DFT results

The point defect Mn(Si) in beta-Si3N4 (P63/m) (charge 0, spin 3/2, about Cs symmetry, nucleus: N with 2 Si at 1.72 Å and 1 Mn at 1.83 Å, 1.83 Å from the atom with the most spin) was studied in HSE06, where its ¹⁴N isotropic hyperfine coupling constant equals -4.58 MHz, its axial part b of the ¹⁴N hyperfine interaction (A∥ = a_iso + 2b) equals 2.02 MHz, its ¹⁴N NQCC equals -2.76 MHz, its nuclear quadrupole coupling asymmetry η equals 0.62, its Voronoi atomic spin population ρ equals -0.003 electrons and its l = 0 projected spin population in the atom's PAW sphere equals -0.005 electrons.
Within r2SCAN on HSE06 geometries, the point defect Ni(Ga) in GaN (charge -1, spin 1, about C1 symmetry, nucleus: N with 3 Ga at 1.91 Å and 1 Ni at 2.02 Å, 2.02 Å from the atom with the most spin) (remark: in a test radical the isotropic part was over 25% off the all-electron value) is found to have a ¹⁴N isotropic hyperfine coupling constant of 11.1 MHz and an axial part b of the ¹⁴N hyperfine interaction (A∥ = a_iso + 2b) of 2.24 MHz.